| Crystal | Symmetry | System | Functional | Remark | Result |
|---|---|---|---|---|---|
| Co3Pd2 | P-6m2 | Fe atom occupying a Co lattice site (site 1 of 4), 16.7% Fe-doped | SOGGA | - | density of states within about 0.4 eV of the Fermi level 1.114 states/eV per atom; spin polarisation near the Fermi level -56.99 %; net spin moment of the cell 12.61 μB; largest spin moment on one atom 2.705 μB |
| MgAg11Bi4Se16 | I-4m2 | - | SG4 | - | density of states within about 0.4 eV of the Fermi level 0.559 states/eV per atom |
| CaBi2S4 | - | isolated sheet | PBEsol | - | ionization energy 6.50 eV |
| NaMnO4 | P2_1/c | neutral Mn vacancy, 24 atoms/cell | r2SCAN | doubtful: the moment doesn't fit the electron count, so bands are partly filled on this k-mesh | net spin moment of the cell 4.562 μB; largest spin moment on one atom 0.632 μB |